Q: What does DD-r2SCAN give for a pair made of a magnesium atom occupying a silicon lattice site and a magnesium atom occupying a silicon lattice site in alpha-quartz silicon dioxide (#154) (in its lowest form at each charge) (remark: not checked against measurements)?
A: The (-/0) defect level above the top of the valence band is 4.45 eV.

Q: What does HSE06 give for a nickel atom occupying a tin lattice site in rutile stannic oxide (charge -2, spin 1, about D2h symmetry)?
A: The integrated spin density summed over all Ni sites is 1.77 electrons, the integrated spin density summed over all O sites is 0.22 electrons and the integrated spin density summed over all Sn sites is 0.02 electrons.

Q: What does r2SCAN+rVV10 give for the etch step (*N)2(*NH)Ti(NH2) + HF(g) → (*N)2(*NH)TiF + NH3(g) (HF replacing NH2; Ti in place of the reacting Si atom) on β-Si3N4(0001) with 6.0 NH2 and 6.0 NH per nm² (1.50 nm² cell) (remark: not checked against measurements; a proton is already shared or passed in the adsorbed state)?
A: The adsorption energy of the pre-reaction complex (negative if exothermic) is -1.17 eV.

Task: estimate the ωB97X-D3(BJ) result for the gas-phase ligand exchange InF3 + Al(N(CH3)2)3 → In(N(CH3)2)F2 + Al(N(CH3)2)2F.
Answer: In-N distance (new bond, first product) 1.97 Å, Mayer bond order (MBO) of the newly formed In–N bond in the first product 1.12, Hirshfeld charge of In in the first product 0.83 e, newly formed Al–F bond distance in product 2 1.66 Å, MBO(Al–F) for the new bond in the second product 1.05 and Al Hirshfeld charge (product 2) 0.64 e

Task: estimate the PBEsol on r2SCAN geometries result for gold diffusion by exchange with a vacancy in tetragonal Ru2Al3 (#139) (starting from Au on Al's site and a vacancy of Al, whose lowest pair has Au moved to Ru's site) (remark: not checked against measurements; the host rearranges differently round the pair and the lone vacancy).
Answer: binding energy of the solute–vacancy pair (positive values mean binding) 0.41 eV

Q: What does optB88-vdW//rev-vdW-DF2 give for the step CH3CH2OH* → CH2CH2OH* + H* on COD-precovered Ru(0001) (1.3 COD/nm²) (1.59 nm² cell, cod: 1,5-cyclooctadiene) (remark: the same calculation in rev-vdW-DF2 missed its lab check on clean surfaces' barriers; it binds differently on the clean surface; the clean surface's cell may differ in width)?
A: The ΔE_a,app (covered − clean), with gas-phase reference states is 0.25 eV.

Q: What does transition-state theory on ωB97M-V//r2SCAN+rVV10 give for the reaction O-SnMe3* + H2O → O-SnMe2(OH)* + CH4 (co-reactant's ligand exchange; following O-H* + SnMe4 → O-SnMe3* + CH4; the grafted Sn is bonded to one O of the surface) on hydroxylated bixbyite In2O3(111) surface with a bridging OH density of 3.4 nm⁻² (1.78 nm² cell) (remark: r2SCAN+rVV10 missed its lab check on barriers; a higher saddle may lie on the way; the barrier may be largely the molecule's release from another site)?
A: The log10(k/s⁻¹) from the adsorbed state at 400 °C is -0.5.

Task: estimate the r2SCAN+rVV10 result for a •O=Hf2 center near the interface of a-HfO2 with single-layer WS2 (1.2 Å into the amorphous HfO2 from interface 1, total charge 0, reaction: O-H + H′2 → O-H′ + HH′) (remark: one path at one site in one model; only H's modes are counted; not checked against measurements).
Answer: zero-point energy of the transition state minus that of the reactant state, with hydrogen -0.046 eV, ΔZPE of the forward barrier for D -0.032 eV, zero-point vibrational energy correction to the reverse activation barrier, ordinary hydrogen (¹H) -0.046 eV, zero-point energy correction to the reverse barrier for deuterium -0.032 eV, reaction-energy shift from zero-point motion for ¹H 0.000 eV and ΔZPE of reaction for D 0.000 eV

Task: estimate the r2SCAN with HSE06 band edges result for iron in an interstitial position in ceria (cerium(IV) oxide) (#225) (in the growth that favours it most, with chemical potentials relative to the elements of 0 eV for Fe) (remark: a lower state may be missing; not checked against measurements).
Answer: formation energy E_f of the defect with charge +4 for a Fermi level at the top of the valence band -5.23 eV, formation energy E_f of the defect with charge +3 for a Fermi level at the top of the valence band -4.30 eV, formation energy E_f of the defect with charge +2 for a Fermi level at the top of the valence band -2.89 eV, formation energy E_f of the defect with charge +1 for a Fermi level at the top of the valence band -0.96 eV and E_form (E_F at midgap) 0.74 eV

Q: What does r2SCAN+rVV10 give for the reaction Si-O + HBr → Si-Br + H-O of one molecule with one Si-O bond in amorphous SiOCN with 11% H (modelled as Si40O40N18C10H14) (at one 1.67 Å bond picked for a low product, with the attacked Si bonded to 3 O and 1 C, and the leaving O to 2 Si at an angle of 153° to the bond) (remark: this method missed its lab check on reaction energies; the glass is a bond-switching model)?
A: The product-state energy with the free molecule plus empty glass as the zero of energy (negative = more stable) is -0.36 eV.

Task: estimate the HSE06 on r2SCAN geometries result for a Zn atom (bonded to 4 O; 3.83 Å from the defect) at an O vacancy holding one H (charge +1; as H on metal; the missing O was bonded to 2 In and 2 Zn; nearest metals In at 1.9 Å, Zn at 2.0 Å, Zn at 2.2 Å, In at 3.0 Å and Ga at 3.0 Å) in amorphous oxide with a metal composition of In:Ga:Zn = 1:1:4 (remark: such values missed their lab check; a learned potential made the glass).
Answer: ⁶⁷Zn NMR quadrupolar coupling parameter C_Q 21.9 MHz

Task: estimate the ωB97M-V/SMD//B3LYP-D4 with no outer waters result for aqueous [SnCl2(H2O)] (trigonal pyramidal, singlet).
Answer: IAO-derived charge on the tin atom 0.96 e, mean q_IAO per Cl ligand -0.56 e, net charge of the inner-sphere water molecule in the intrinsic atomic orbital basis 0.16 e and highest IAO charge on any H atom 0.439 e